{"compound": "nickel monoaluminide", "space_group": "Pm-3m, cubic", "system": "free-standing (110) slab, 0.2 nm thick,, 1 ML, T = 300 K, I ∥ [001]", "method": "RPBE on rescaled r²SCAN geometries", "remark": "not checked against measurements", "conductance per unit width in the ballistic limit [G₀/nm]": 2.29, "ballistic conductance per unit cross-sectional area [×10¹⁵ S/m²]": 0.861, "(G_bal/A)/(G_bal/A)_bulk": 0.892, "electrical conductivity normalized to the bulk value for the same constant relaxation time": 0.482}
{"compound": "incorporated water (one molecule, as H2O or two hydroxyls) in InGaZnO4 glass cooled at 3 K ps⁻¹", "system": "at a site beside a void where it rests at charge 0 as two hydroxyls, with O bonded to Ga at 1.92 Å, Zn at 1.96 Å, and O bonded to Ga at 1.92 Å, Zn at 2.06 Å, In at 2.28 Å, Fermi level at the conduction band minimum, against water vapour", "method": "HISS", "remark": "a learned potential made the glass; not checked against measurements, and a related check on crystals missed; without dispersion; one site in one model", "formation energy in charge state 0 [eV]": -1.72}
{"compound": "clean Cu(100)", "system": "ordered monolayer of the alkyne C14H26 (R-C≡CH → RCC* + ½ H2, R = dodecyl), 3.94 molecules/nm², 1 per cell", "method": "BEEF-vdW on rev-vdW-DF2 geometries", "remark": "this kind of calculation missed its lab check; such changes were mostly too negative", "work-function modification Δϕ due to the coating [eV]": -1.44}
{"compound": "amorphous In-Zn-O with In:Zn = 1:3", "system": "Zn atom (bonded to 4 O at 1.93 to 2.02 Å), defect-free, melt-quenched sample 3", "method": "r²SCAN with semicore states", "remark": "such values missed their lab check; a learned potential made the glass; the sign means little, as η is near 1", "C_Q(⁶⁷Zn) [MHz]": 14.3}
{"compound": "vapor-phase conversion of MoCl5 to Mo(CH3CH(CH3)O)Cl4 by protonolysis with CH3CH(CH3)OH (byproduct HCl)", "method": "r²SCAN-D4//ωB97X-D3(BJ)", "remark": "the same calculation in ωB97M-V missed its lab check on transition metals' reaction enthalpies", "heat of reaction ΔH at 298 K [kJ/mol]": -52.5}
{"compound": "gaseous Fe(CO)4(OH2)", "system": "name: aquatetracarbonyliron", "method": "ωB97M-V without VV10//ωB97X-D3(BJ)", "remark": "not checked against measurements", "mean static electronic polarisability [Å3]": 14.7}
{"compound": "the reaction Mo(PF2)(PF3)3* → Mo(PF2)(PF3)2* + PF3* on Mo(110)", "method": "RPBE//rev-vdW-DF2", "remark": "this method puts whole depositions too far uphill", "reaction energy relative to isolated adsorbed species, without coadsorbate interactions [eV]": -0.33}
{"compound": "gas-phase dissociation GeMe2Cl2 → GeMeCl2 + CH3", "method": "r²SCAN-D4//ωB97X-D3(BJ)", "remark": "not checked against measurements", "BDE at 0 K [eV]": 3.08}
{"compound": "α-aluminium oxide", "system": "N(O)-N(O) associate, charge-state-specific ground-state geometry", "method": "HSE", "remark": "not checked against measurements", "relaxation volume ΔV_rel of the +2 charge state, Fermi energy at the valence band edge [Å3]": 8.2, "relaxation volume ΔV_rel of the +2 charge state, Fermi energy at the conduction band edge [Å3]": 24.7}
{"compound": "180° domain boundary on (11-20) in wurtzite Al0.750Mg0.125Hf0.125N", "system": "armchair-type inversion domain boundary, one disorder realization with 240 sites", "method": "HSE06 on r²SCAN+rVV10 geometries", "remark": "not checked against measurements", "domain wall energy per unit area [mJ/m²]": 256, "mean energy barrier for one-step propagation of a planar domain wall [mJ/m²]": 190}
{"compound": "4H-carborundum", "system": "point defect Ag(i), charge-state-specific ground-state geometry", "method": "HSE", "remark": "not checked against measurements", "relaxation volume ΔV_rel of the +1 charge state, Fermi energy at the valence band edge [Å3]": 18.4, "relaxation volume ΔV_rel of the +1 charge state, Fermi energy at the conduction band edge [Å3]": 18.8, "linear strain dependence of the formation energy under in-plane biaxial tension on (001), defect charge +1, Fermi level pinned at the valence band edge [meV/%]": -540, "first derivative of the defect formation energy with respect to tensile strain, [100] uniaxial stress, q = +1, Fermi level pinned at the top of the valence band [meV/%]": -213}
{"compound": "dissociative attachment (e + CaH → Ca + H⁻, gas phase)", "method": "ωB97M-V//ωB97X-D3(BJ)", "remark": "not checked against measurements", "Eth (thermochemical, 0 K) [eV]": 0.91}